Simulation summary

DFT (PBE) predicts that SnCaSc2O6 (space group R3, #146) (remark: doubtful) has a harmonic average of the effective mass of holes over crystal directions of 2.985 m0.
r2SCAN meta-GGA gives Sr2HfTiO6 (space group Pmm2) (+1.5% biaxial strain in the (001) plane) (remark: doubtful) a harmonic average of the effective mass of holes over crystal directions of 1.421 m0.